First-principles data

## tetragonal Hf-V-Zn compound Hf2VZn in P4/mmm
r²SCAN results
computed energy gap: 0.0 eV

## Nd7VO4Se8 in Pbam
r²SCAN results
mean-field transition temperature TMF without 4f moments: 28 K
θCW without 4f moments: 28 K
bandwidth of spin-wave excitations: 15 meV
stiffness constant D in the magnon dispersion E = Dq²: 2.4 meV Å²
A_exch: 0.00 pJ/m

## tetragonal magnesium chromium tin oxide (Mg30CrSnO32) in P4/mmm
r2SCAN+U results
magnitude of the spin contribution to the chromium magnetic moment in the presence of SOC: 3.04 μ_B

## monoclinic rubidium beryllium bromide (Rb2BeBr4) in P21/m
r2SCAN+rVV10 results
rubidium 4p occupation number per atom: 6.0
occupied Rb 4p band center relative to the valence band maximum: -9.09 eV
bromine 4p occupation number per atom: 5.5
occupied Br 4p band center relative to the valence band maximum: -1.14 eV